DFT results

r²SCANh run on GaTi4SbO12 (P21212) finished: net magnetic moment = 0.00 μB per atom
r²SCAN+rVV10 run on Ag2MnSe3S (P3m1) finished: net magnetic moment = 0.00 μB per atom
DFT-r2SCAN run on MnCoSn (Cmcm) finished: net magnetic moment = 0.00 μB per atom [observed: MnCoSn (Ni2In type, P63/mmc): saturation moment per atom = 0.7 μB]
DFT-r2SCAN run on MnFe2S4 (I-4) finished: net magnetic moment = 0.71 μB per atom
DFT-r2SCAN run on LuGa3 (I4/mmm) finished: net magnetic moment = 0.00 μB per atom
DFT-r2SCAN run on Ta7B2 (Pmmm) finished: net magnetic moment = 0.00 μB per atom
r²SCAN+rVV10 run on Hg2OS (P3) finished: net magnetic moment = 0.00 μB per atom
r²SCAN+rVV10 run on TiRhAs (Pnma) finished: net magnetic moment = 0.00 μB per atom
DFT-r2SCAN run on MgCoC (P3m1) (remark: the magnetic order is undecided) finished: net magnetic moment = 0.54 μB per atom
DFT-r2SCAN run on BaFeTe3 (P21/c) finished: net magnetic moment = 0.00 μB per atom
DFT-r2SCAN run on Y3B2 (Pmma) finished: net magnetic moment = 0.00 μB per atom
r²SCAN+rVV10 run on NiAl2(P2S6)S2 (C2/m) finished: net magnetic moment = 0.00 μB per atom